## corundum-type Ti2O3 (space group R-3c), +1.5% [1-100] uniaxial strain
r2SCAN results
average Poisson strain: -0.496 %

## Hf5TaAg2 (space group P-4m2), -2.4% [001] uniaxial strain
r2SCAN results
average Poisson strain: 0.574 %

## Hf8NiPd (space group P4/mmm), +1% [110] uniaxial strain
r2SCAN results
average Poisson strain: -0.368 %

## FeMn3Ni3 (space group R3m), -1.6% [0001] uniaxial strain
r2SCAN results
average Poisson strain: 0.341 %